r²SCAN+rVV10 gives the reaction O-H* + HfCl4 → O-HfCl3* + HCl at a full inhibitor layer of aniline (bound by aniline + NH2* → C6H6N* + NH3; 3.8 per nm²), less one molecule per cell, on aminated m-HfO2(001) with 3.8 bridging NH2/nm² and 3.8 bridging OH/nm² (simulation cell cross-section 1.06 nm²) (remark: not checked against measurements; from a constrained structure, not a true saddle; the products lie above the transition state; the slab has a lower form) a transition-state level, with the zero of energy at the separated reactants of -0.88 eV and a shift of the transition-state energy by the inhibitor, inhibited less uninhibited surface, each at its best site of 0.35 eV.
rev-vdW-DF2//r²SCAN+rVV10 gives the reaction Si2Cl6 → Si2Cl5* + Cl* at a full inhibitor layer of butanethiol (bound by BuSH → C4H9S* + ½ H2; 6.1 per nm²), less one molecule per cell, on clean W(110) surface (simulation cell cross-section 1.48 nm²) (remark: not checked against measurements; from a constrained structure, not a true saddle; the inhibitors move aside, over an unknown barrier; the reference layer relaxed to a lower form) a transition-state level, with the zero of energy at the separated reactants of 1.80 eV, an E_TS − E_IS, with the adsorbed state as initial state (IS) of 2.26 eV and a shift of the transition-state energy by the inhibitor, inhibited less uninhibited surface, each at its best site of 2.33 eV.